Calculated properties

1. orthorhombic Ca$_{2}$CdAs$_{2}$ (Cmc2$_{1}$): r2SCAN meta-GGA magnetic moment per atom 0.0 Bohr magnetons per atom
2. monoclinic Li$_{3}$Mo$_{15}$Se$_{19}$ (P2$_{1}$/m): r2SCAN meta-GGA magnetic moment per atom 0.0 Bohr magnetons per atom
3. trigonal Sr$_{2}$Rh (P-3m1): r2SCAN meta-GGA magnetic moment per atom 0.0 Bohr magnetons per atom
4. rhombohedral calcium manganite (R-3): r2SCAN meta-GGA magnetic moment per atom 0.0 Bohr magnetons per atom
5. monoclinic silver titanate (C2/c): HSE06 hybrid DFT magnetic moment per atom 0.0 Bohr magnetons per atom
6. Zn3WN4 (Pmn21): r2SCANh magnetic moment per atom 0.0 Bohr magnetons per atom
7. tetragonal Sr$_{2}$GaSbO$_{6}$ (I4/m): HSEsol magnetic moment per atom 0.0 Bohr magnetons per atom
8. tetragonal scheelite bismuth vanadate (I4$_{1}$/a): HSE06 hybrid DFT magnetic moment per atom 0.0 Bohr magnetons per atom
9. TaPd6Zn (P4/mmm): r2SCAN meta-GGA magnetic moment per atom 0.0 Bohr magnetons per atom
10. Sc15InTa16O64 (C2): r2SCAN meta-GGA magnetic moment per atom 0.0 Bohr magnetons per atom
11. rhombohedral CaZr$_{4}$S$_{8}$ (R-3m): r2SCAN+rVV10 magnetic moment per atom 0.0 Bohr magnetons per atom
12. orthorhombic CaTi$_{5}$O$_{11}$ (Pnma): r2SCAN+U magnetic moment per atom 0.0 Bohr magnetons per atom
13. BaCo4O8 (R-3m): HSE06 hybrid DFT magnetic moment per atom 0.0 Bohr magnetons per atom
14. NiRh2 (Immm): OFR2 magnetic moment per atom 0.0 Bohr magnetons per atom
15. orthorhombic ScNiGa$_{2}$ (Cmcm): r2SCAN meta-GGA magnetic moment per atom 0.0 Bohr magnetons per atom
16. MnCd4In8Sn3As16 (I-4m2): r2SCAN+rVV10 magnetic moment per atom 0.0 Bohr magnetons per atom